Computed values

In3P2As (P3m1), (11-20) surface, 8.3 Å film by HSE06 → computed bandgap energy 1.89 eV
rhombohedral TiNiSi₄ (R3̄m) by PET-OMat-S (machine-learned potential) → elastic tensor component C44 88.76 GPa